DFT results

| compound | space group | method | remark | result |
|---|---|---|---|---|
| VCrCo$_{6}$ intermetallic | No. 187 | DFT (r2SCAN) | - | bulk elastic modulus 181 GPa |
| Sr2Cu2O5 | Ima2 | DFT (r2SCAN) | - | second-order elastic constant C$_{11}$ 112 GPa; second-order elastic constant C$_{12}$ 101 GPa; second-order elastic constant C$_{13}$ 91.6 GPa; second-order elastic constant C$_{22}$ 160 GPa; second-order elastic constant C$_{23}$ 66.2 GPa; second-order elastic constant C$_{33}$ 182 GPa |
| yttrium hafnium arsenide (YHfAs$_{2}$) | No. 166 | DFT (r2SCAN) | metallic, and in good metals electrons carry most of the heat | ratio of bulk to shear moduli (K/G) 1.57; P-wave velocity V$_{P}$ 4.98 km s⁻¹; transverse acoustic velocity 2.92 km s⁻¹; Debye velocity 3.24 km s⁻¹; Θ$_{D}$ 345 K; κ$_{ph}$,min 0.77 W m⁻¹ K⁻¹ |
| In2Ti3S6 | P-1 | hybrid DFT (HSE06) | - | largest unsigned sphere-projected magnetic moment among titanium sites 0.63 μB |
| SeF$_{4}$ | No. 19 | DFT (r2SCAN) | - | E$_{g}$ (r2SCAN, no SOC) 4.99 eV |
| HfV$_{2}$Al$_{4}$ intermetallic | No. 139 | DFT (r2SCAN) | - | logarithmic derivative of the magnetic moment with respect to volume 2.36; bulk modulus under hydrostatic loading 125 GPa |
| Ba2ZnSn3 | Pmm2 | DFT (r2SCAN) | - | V/N 33.5 Å3/atom |
| gallium chromium vanadium oxide (Ga$_{2}$CrVO$_{6}$) | No. 146 | r2SCAN+U | - | average on-site plus induced spin moment μ$_{s}$ per Cr 3 μB; average on-site plus induced spin moment μ$_{s}$ per V 2 μB |